Calculated properties

rhombohedral ordered Mg0.5Zn0.5S0.25Se0.75 (space group R3m), same cell size and shape as Cd2Zn2SSe3 by HISS+SOC -> calculated smallest direct gap 2.855 eV